Simulation summary

r²SCAN+rVV10 gives an isolated sheet of Mo<sub>2</sub>SSe<sub>3</sub> (#8) (3L) a hole eff. mass (directional harmonic avg.) of 0.906 m0.

PET-OMAD-S (machine-learned potential) predicts that Ga<sub>4</sub>AlAs<sub>4</sub>Sb (#8) has a mean atomic volume of 23.8 Å3/atom.

DFT (PBE) gives a Ga atom occupying a Sn lattice site (Ga<sub>Sn</sub>) (site 2 of 2) in HfSn<sub>3</sub>O<sub>8</sub> (#10) (1 out of 6) a ΔE<sub>sub</sub> of 1.60 eV.

PBE0@PBE predicts that the (010) surface of Li<sub>2</sub>TaNbN<sub>4</sub> (#12) (7.6 Å thick film) has a VBM depth below vacuum of 5.31 eV.

revTPSS predicts that a neutral missing W atom (v<sub>W</sub>) in WAl<sub>5</sub> (#182) (simulation box of 36 atoms) has a density of states within about 0.4 eV of the Fermi energy of 0.267 states/eV per atom.

r²SCAN+rVV10 gives a neutral missing O atom (v<sub>O</sub>) (next to 2 Al) in Bi<sub>2</sub>CoAlO<sub>6</sub> (#25) (simulation box of 30 atoms) (remark: not the ground state) a net magnetic moment of the simulation cell (spin only) of 10 μ_B and a maximum atom-resolved spin moment of 2.796 μ_B.

DFT (PBEsol) gives a sheet of HgSbSeS2 an average nearest-neighbor distance of 2.415 Å, an out-of-plane distance between the outermost atoms of 5.315 Å, a cell parameter a of 6.474 Å, a unit-cell parameter b of 6.519 Å, a ⟨d<sub>NN</sub>⟩ for S of 2.373 Å and a ⟨d<sub>NN</sub>⟩ for Se of 2.476 Å.

PBE+D3(BJ) predicts that an As atom occupying a Se lattice site (As<sub>Se</sub>) in SnSSe (#186) (ε<sub>biaxial</sub> = +1.6%, strain plane (0001) in the ordered-cell basis, doping level 1/8) has a cell parameter a of 3.814 Å, a c-axis length of 11.18 Å, an average distance from the dopant site to its 3 nearest neighbors of 2.709 Å and a relative change in volume per atom of -3.186 %.

PBEsol+D3 gives a sheet of LiAuI4 (P21/c) (2 layers) a VBM depth below vacuum of 5.95 eV.

DFT (PBEsol) gives the (010) surface of β-Ga2Se3 (Cc) (5.8 Å film) an average nearest-neighbor distance of 2.366 Å, a film thickness t from the outermost nuclear positions of 4.069 Å and a shortest interatomic distance d<sub>min</sub> of 2.335 Å.

r²SCAN+rVV10 predicts that Ga<sub>2</sub>AlAsN<sub>2</sub> (#6) (remark: doubtful: the cells may differ in a second way, such as a distortion that only some of them made, so their differences needn't come from the stated change) has a density of states within about 0.4 eV of the Fermi energy of 0.086 states/eV per atom.

DFT (PBEsol) predicts that the (100) surface of InBi (#129) (12.2 Å thick film) (remark: doubtful) has a density of states within about 0.2 eV of the Fermi energy of 0.537 states/eV per atom.

SCAN predicts that neutral Si on the Ge site (Si<sub>Ge</sub>) (3-fold site) in SnSi<sub>4</sub>C<sub>3</sub>Ge<sub>2</sub> (#156) (simulation box of 30 atoms) has a density of states within about 0.4 eV of the Fermi energy of 0.114 states/eV per atom.

PBE0@PBE gives a sheet of α-ZrNI (Pmmn) (2 layers) a calculated band gap E<sub>g</sub> of 3.20 eV.

SCAN gives a neutral missing Si atom (v<sub>Si</sub>) (site 2 of 2) in GeSi<sub>5</sub>N<sub>8</sub> (#82) (supercell size: 28 atoms, reference: pure elements) (remark: doubtful: it includes the strain energy of another functional's geometry) a defect formation energy of 10.05 eV.

SevenNet-l3i5+D3(BJ) (machine-learned potential) gives AlB<sub>3</sub>P<sub>4</sub> (#215) a highest Gamma-point phonon wavenumber of the calculated cell of 754.1 1/cm and an alloy formation enthalpy from the F-43m parent compounds BP and AlP of 136.8 meV per atom.